Computed values

| formula | space group | system | theory | result |
|---|---|---|---|---|
| Cd4SSe2Te | Pm | +1.5% biaxial strain in the (010) plane | PBEsol | volume per atom 29.0 Å3/atom |
| cubic Mg₄NaSc | F4̄3m, cubic | under uniaxial strain of -1.2% in the [111] direction | PBEsol | calculated bandgap energy 0.00 eV |
| orthorhombic sodium niobate | Amm2, orthorhombic | under uniaxial strain of -3% in the [010] direction | PBEsol | d_max from Nb to its first coordination shell 2.088 Å; mean transverse normal strain 0.903 % |
| orthorhombic platinum silicide | Pnma, orthorhombic | pressure: 12 GPa | LDA | density of states N(E) averaged over approximately EF ± 0.2 eV 0.221 states/eV per atom |